DFT results

compound, symmetry, theory, result
C15H17NO4, P-1, r²SCAN+rVV10 shifted to the HSE06 gap, refractive index at 589 nm (at 51° from c) 1.68; refractive index at 589 nm (at 19° from a) 1.79; refractive index at 589 nm (at 42° from c) 1.94
UVCl6, C2/m, r²SCAN+U+rVV10 shifted to the HSE06 gap, refractive index at 589 nm (along b) 1.87; refractive index at 589 nm (at 35° from c) 1.95; refractive index at 589 nm (at 53° from a) 2.40
Cu2MnSnTe3S, Cm, r²SCAN+rVV10 shifted to the HSE06 gap, refractive index at 589 nm (at 25° from c) 3.05; refractive index at 589 nm (at 36° from b) 3.27; refractive index at 589 nm (at 55° from b) 3.38
C7H2BrCl2N, P2_1/c, r²SCAN+rVV10 shifted to the HSE06 gap, refractive index at 589 nm (at 9° from a) 1.67; refractive index at 589 nm (along b) 1.96; refractive index at 589 nm (nearly perpendicular to the ab plane) 2.19
CoPa2MoO8, I-4, r²SCAN+U shifted to the HSE06 gap, refractive index at 589 nm (across c) 2.50; refractive index at 589 nm (along c) 2.53
C2H2AgN3, P-1, r²SCAN+rVV10 shifted to the HSE06 gap, refractive index at 589 nm (at 42° from a) 1.64; refractive index at 589 nm (at 45° from c) 1.91; refractive index at 589 nm (another way at 45° from c) 1.92
K2SrVB5O12, P2_1, r²SCAN shifted to the HSE06 gap, refractive index at 589 nm (at 38° from a) 1.62; refractive index at 589 nm (along b) 1.65; refractive index at 589 nm (at 47° from c) 1.69
CaWF6 (calcium tungsten fluoride), R-3, r²SCAN+U shifted to the HSE06 gap, refractive index at 589 nm (across c) 1.51; refractive index at 589 nm (along c) 1.53
NaAg4F5 (sodium silver fluoride), I4/m, r²SCAN shifted to the HSE06 gap, refractive index at 589 nm (across c) 2.10; refractive index at 589 nm (along c) 2.14
Na3BiCl6 (sodium bismuth chloride), R-3, r²SCAN shifted to the HSE06 gap+SOC, refractive index at 589 nm (across c) 1.87; refractive index at 589 nm (along c) 1.92
Cs4FeO4 (cesium iron oxide), P2_1/c, r²SCAN+U shifted to the HSE06 gap, refractive index at 589 nm (at 20° from c) 1.90; refractive index at 589 nm (along b) 2.04; refractive index at 589 nm (at 11° from a) 2.05
RbLiIrCl6 (rubidium lithium iridium chloride), P312, r²SCAN+rVV10 shifted to the HSE06 gap, refractive index at 589 nm (across c) 1.61; refractive index at 589 nm (along c) 1.93